Calculated properties

When HN(CH3)2 adsorbed on Al-terminated NiAl(100) is calculated with rev-vdW-DF2, the shortest N-Al distance (adsorbate N, surface Al) is 2.09 Å and the d_C–N of the adsorbed species is 1.49 Å.